{"compound": "tetragonal TaNbIn", "space_group": "I4mm", "method": "HSE06", "remark": "doubtful: it includes the strain energy of another functional's geometry", "formation energy [eV/atom]": -0.01}
{"compound": "trigonal TiPtS₂Se₂", "space_group": "P3̄m1", "method": "r2SCAN+SOC", "remark": "doubtful: it includes the strain energy of another functional's geometry", "formation energy [eV/atom]": -0.95}
{"compound": "orthorhombic TiVSi₂", "space_group": "Immm", "method": "r2SCAN", "formation energy [eV/atom]": -0.42}
{"compound": "monoclinic Ta₄Pt", "space_group": "C2/m", "method": "r2SCAN+SOC", "remark": "doubtful: it includes the strain energy of another functional's geometry", "formation energy [eV/atom]": -0.22}
{"compound": "tetragonal CsCo₂P₂", "space_group": "I4/mmm", "method": "BLYP", "formation energy [eV/atom]": -0.59}
{"compound": "tetragonal TiIr₂Ga", "space_group": "I4/mmm", "method": "HSE06", "formation energy [eV/atom]": -1.01}
{"compound": "tetragonal BaCu₂AsP", "space_group": "I4mm", "method": "PBEsol", "formation energy [eV/atom]": -0.56}
{"compound": "trigonal Mg₃Cd₂HgS₆", "space_group": "P3m1", "method": "PET-MAD-S 1.6 (machine-learned potential)", "formation energy [eV/atom]": -1.15}
{"compound": "tetragonal CsBa₂F₅", "space_group": "I4/mmm", "method": "PBEsol", "formation energy [eV/atom]": -3.45}
{"compound": "monoclinic Ca₂HfZrSb₄", "space_group": "P2/m", "method": "rev-vdW-DF2", "formation energy [eV/atom]": -0.81}
{"compound": "cubic BaSn₃Te₄", "space_group": "Pm3̄m", "method": "PBEsol", "formation energy [eV/atom]": -0.58}
{"compound": "Sn2Cd4SeTe5", "space_group": "P3m1", "method": "rev-vdW-DF2", "formation energy [eV/atom]": -0.33}
{"compound": "Hf3VP4", "space_group": "P3m1", "method": "HSE06", "formation energy [eV/atom]": -1.31}
{"compound": "monoclinic PtInF₆", "space_group": "C2/m", "method": "rVV10", "formation energy [eV/atom]": -1.81}
{"compound": "tetragonal YMo₂Si₂C", "space_group": "P4/mmm", "method": "PBEsol+SOC", "formation energy [eV/atom]": -0.52}
{"compound": "monoclinic ordered GaSe₀.₅S₀.₅", "space_group": "C2/m", "method": "MS2", "remark": "doubtful: it includes the strain energy of another functional's geometry", "formation energy [eV/atom]": -0.63}
{"compound": "rhombohedral NaYSSe", "space_group": "R3m", "method": "RPA@r2SCAN", "formation energy [eV/atom]": -2.12}
{"compound": "orthorhombic SrLaNaSSe₂", "space_group": "Cmcm", "method": "r2SCAN+SOC", "remark": "doubtful: it includes the strain energy of another functional's geometry", "formation energy [eV/atom]": -2.01}
{"compound": "La3CSn", "space_group": "Pm-3m", "method": "HSE06", "remark": "doubtful: it includes the strain energy of another functional's geometry", "formation energy [eV/atom]": -0.59}
{"compound": "tetragonal CuAlTe₂", "space_group": "I4̄2d", "method": "PBEsol", "formation energy [eV/atom]": -0.29}
{"compound": "As2S3", "space_group": "Pnma", "method": "PET-OMAD-S+D3(BJ) (machine-learned potential)", "formation energy [eV/atom]": -0.25, "measured": "As2S3 (amorphous): formation enthalpy = -66.9 kJ/mol, or -0.139 eV/atom (298.15 K)"}
{"compound": "trigonal ZrVNb₂N₄", "space_group": "P3m1", "method": "HSE06", "formation energy [eV/atom]": -1.29}
{"compound": "hexagonal AgCuAl₂O₄", "space_group": "P6̄m2", "method": "vdW-DF-cx", "remark": "doubtful: it includes the strain energy of another functional's geometry", "formation energy [eV/atom]": -2.18}
{"compound": "cubic TiOsIrIn", "space_group": "F4̄3m", "method": "r2SCAN+rVV10", "formation energy [eV/atom]": -0.48}